DFT results

DFT (r2SCAN) run on RbTl3(IO3)6 (P-1) finished: formation energy = -0.57 eV atom⁻¹
DFT (r2SCAN) run on KZn4As2P (P4/mmm) finished: formation energy = -0.40 eV atom⁻¹